Sc3FeGa3Sn2 in P-62m was studied in PET-OMat-S (machine-learned potential), where its minimum optical phonon frequency ω_min at the Γ point (imaginary modes negative) equals 92.06 cm-1. Within GGA-PBEsol, MgMnCu2S4 in I-42m is found to have a minimum optical phonon frequency ω_min at the Γ point (imaginary modes negative) of 68.08 cm-1. Na2AgAsS4 in I-4 was studied in SevenNet-l3i5 (machine-learned potential), where its minimum optical phonon frequency ω_min at the Γ point (imaginary modes negative) equals 35.30 cm-1. Within MACE-MPA-0 (machine-learned potential), Rb2Cd2OSe2 in C2/m is found to have a minimum optical phonon frequency ω_min at the Γ point (imaginary modes negative) of 51.65 cm-1. Within SevenNet-0 (machine-learned potential), Ag2In2GeO6 in C2/m is found to have a minimum optical phonon frequency ω_min at the Γ point (imaginary modes negative) of 46.62 cm-1. LaRu2NiGa4 in R-3m was studied in GGA-PBEsol, where its minimum optical phonon frequency ω_min at the Γ point (imaginary modes negative) equals 82.95 cm-1. Within GGA-PBEsol, NaAg2TlSe2 in P-3m1 is found to have a minimum optical phonon frequency ω_min at the Γ point (imaginary modes negative) of 38.76 cm-1. Within PET-MAD-S 1.6+D3(BJ) (machine-learned potential), PdP2S6 in C2 is found to have a minimum optical phonon frequency ω_min at the Γ point (imaginary modes negative) of 106.4 cm-1. Within SevenNet-0 (machine-learned potential), Ti2AlO5 in Cmcm is found to have a minimum optical phonon frequency ω_min at the Γ point (imaginary modes negative) of 118.1 cm-1. BaBi2O4 in R-3m was studied in rVV10, where its minimum optical phonon frequency ω_min at the Γ point (imaginary modes negative) equals 39.69 cm-1. Ca2Pd6Si in R-3m was studied in GGA-PBEsol, where its minimum optical phonon frequency ω_min at the Γ point (imaginary modes negative) equals 90.71 cm-1. Pd2P in Fm-3m was studied in PET-OMat-S (machine-learned potential), where its minimum optical phonon frequency ω_min at the Γ point (imaginary modes negative) equals 155.4 cm-1. Within SevenNet-l3i5 (machine-learned potential), IrRh4Al5 in P4/mmm is found to have a minimum optical phonon frequency ω_min at the Γ point (imaginary modes negative) of 56.73 cm-1. Within SevenNet-l3i5 (machine-learned potential), KIrS2 in R3m is found to have a minimum optical phonon frequency ω_min at the Γ point (imaginary modes negative) of 79.56 cm-1. HfTa5W6 in Immm was studied in GGA-PBEsol, where its minimum optical phonon frequency ω_min at the Γ point (imaginary modes negative) equals 107.3 cm-1. Within GGA-PBEsol, Mg4GaSn in P4/mmm is found to have a minimum optical phonon frequency ω_min at the Γ point (imaginary modes negative) of 90.08 cm-1. Within EAM (force field), TiCoAl2 in R3m (remark: doubtful: it relaxed to a cell whose proportions differ from the given one's by over 8%) is found to have a minimum optical phonon frequency ω_min at the Γ point (imaginary modes negative) of 93.78 cm-1. Within GGA-PBEsol, Ti4CuBi2 in I4/mcm is found to have a minimum optical phonon frequency ω_min at the Γ point (imaginary modes negative) of 68.45 cm-1. SrMgPtGa2 in Imm2 was studied in MACE-MPA-0 (machine-learned potential), where its minimum optical phonon frequency ω_min at the Γ point (imaginary modes negative) equals 71.94 cm-1. Within GGA-PBEsol, RbNaHgF6 in P312 is found to have a minimum optical phonon frequency ω_min at the Γ point (imaginary modes negative) of 44.57 cm-1. ZrMn2B2 in I4/mmm was studied in SevenNet-0 (machine-learned potential), where its minimum optical phonon frequency ω_min at the Γ point (imaginary modes negative) equals 158.0 cm-1. Within r²SCAN, MnPdTe4 in C2/m (remark: doubtful) is found to have a minimum optical phonon frequency ω_min at the Γ point (imaginary modes negative) of 51.33 cm-1. RbHgBr3 in C2/m was studied in PET-OMat-S (machine-learned potential), where its minimum optical phonon frequency ω_min at the Γ point (imaginary modes negative) equals 12.16 cm-1. SrHN in I4mm was studied in GGA-PBEsol, where its minimum optical phonon frequency ω_min at the Γ point (imaginary modes negative) equals 211.3 cm-1. Co3Cu5 in R-3m was studied in GGA-PBEsol, where its minimum optical phonon frequency ω_min at the Γ point (imaginary modes negative) equals 49.52 cm-1. Within PET-OMat-S (machine-learned potential), Hf2VC3 in P-3m1 is found to have a minimum optical phonon frequency ω_min at the Γ point (imaginary modes negative) of 121.5 cm-1. MgInBi in F-43m was studied in SG4, where its minimum optical phonon frequency ω_min at the Γ point (imaginary modes negative) equals 67.76 cm-1. Pt3Sn2SeS9 in Cm was studied in MACE-MPA-0+D3(BJ) (machine-learned potential), where its minimum optical phonon frequency ω_min at the Γ point (imaginary modes negative) equals 35.66 cm-1. V2Co2Zn in P4/mbm was studied in MACE-MPA-0 (machine-learned potential), where its minimum optical phonon frequency ω_min at the Γ point (imaginary modes negative) equals 101.2 cm-1. Within GGA-PBEsol, Ga2BP3 in P3m1 is found to have a minimum optical phonon frequency ω_min at the Γ point (imaginary modes negative) of 74.39 cm-1. Within PET-OMat-S (machine-learned potential), Ca2LaY in P4mm is found to have a minimum optical phonon frequency ω_min at the Γ point (imaginary modes negative) of 73.90 cm-1. Within GGA-PBEsol, Pb7S5Se2 in P-1 (remark: doubtful: it relaxed to a cell whose proportions differ from the given one's by over 8%) is found to have a minimum optical phonon frequency ω_min at the Γ point (imaginary modes negative) of 35.74 cm-1.